DFT results

r2SCAN with spin–orbit coupling run on ScAuSrTe3 (P2_1/m), conduction electrons (remark: The undoped crystal's own electrons and holes change the coefficient by 10 μV/K or more up to 10¹⁸ per cm³ at 300 K, up to 10¹⁹ at 600 K and up to 10¹⁹ at 900 K, and the second set's often at heavier doping and lower temperature too. Those values, of which some even have their sign reversed, hang on the gap, and on giving electrons and holes the same relaxation time. r2SCAN usually makes a gap too narrow. HSE06 gives these bands a gap of 0.57 eV) finished: Seebeck coefficient at 900 K and a carrier concentration of 1e+18 cm⁻³ = 5 uV/K
r2SCAN+rVV10 run on U2YK3Te6 (C2/m) finished: calculated Eg^SOC = 0.15 eV
HSE run on monoclinic zirconium(IV) oxide (P2_1/c), Cl-on-O substitution paired with a Ge-on-Zr substitution (Cl_O–Ge_Zr) finished: metastable (+4/+3) charge transition level above the VBM = 0.11 eV
r²SCAN run on Zn2SrBa2 (Cmmm) finished: Fermi-level DOS projected onto Ba 5d orbitals (per eV per Ba atom) = 0.94, Fermi-level DOS projected onto Sr 4d orbitals (per eV per Sr atom) = 0.60, Fermi-level DOS projected onto Zn 3d orbitals (per eV per Zn atom) = 0.006
r2SCAN+rVV10 run on K3Sc2NpSe6 (C2/m) finished: EFG tensor eigenvalue Vzz for Sc = 0.178 ×10²¹ V/m², electric field gradient asymmetry η at the scandium nucleus = 0.47, unsigned quadrupole coupling constant (QCC) of Sc = 0.949 MHz, frequency of the uppermost Sc NQR line = 0.199 MHz
r²SCAN run on PtY2Ge (P2_1/m) finished: EFG tensor eigenvalue Vzz for Pt = 40.0 ×10²¹ V/m², electric field gradient asymmetry η at the platinum nucleus = 0.16
r2SCAN+rVV10 run on Pd5SbSe2 (I4/mmm) finished: single-crystal elastic constant C66 = 13.5 GPa
r2SCAN+rVV10 run on BiYTe3 (R3m) finished: single-axis rms displacement u_rms (Y, 0 K) = 0.042 Å, single-axis rms displacement u_rms (Bi, 0 K) = 0.038 Å, single-axis rms displacement u_rms (Te, 0 K) = 0.040 Å